First-principles data

When a Ga dangling bond with N_3 back-bonding and an added H, near the Si3N4/Al0.25Ga0.75N interface on the polar faces (in Al0.25Ga0.75N, 0.6 Å from the metal-polar Al0.25Ga0.75N(0001)/Si3N4 interface (no. 1)) is calculated with r²SCAN (remark: one site in one model; the defect moves or rebonds away from this site; a lower structure may be missing; not checked against measurements), the binding energy (positive if bound) relative to interstitial H 5.8 Å into the Al0.25Ga0.75N (Fermi level at the CBM of Al0.25Ga0.75N) is 1.42 eV.